{"compound": "S-substituted wurtzite ZnO(10-10) (6.0 O per nm² replaced, starting from the bare surface)", "system": "1.34 nm² cell", "method": "r2SCAN+rVV10", "vacuum level shift relative to the unmodified surface, referenced to the electrostatic potential deep in the slab [eV]": 0.36}
{"compound": "bare Cu2O(111)", "system": "ordered monolayer of the carboxylic acid C12H24O2 (R-COOH → RCOO* + H*, R = undecyl, H* on a surface anion)", "method": "r2SCAN+rVV10 on rev-vdW-DF2 geometries", "remark": "not checked against measurements; a non-stoichiometric surface may be more stable; a small difference, which magnifies errors; at one density or more, not every molecule is bonded to the surface; at one density or more, protons moved, so the layer isn't quite the equation's product; at one density or more, includes a rearrangement of the surface", "differential reaction energy per molecule from 3.23 to 4.84 molecules/nm² (negative = favorable) [eV]": -1.9}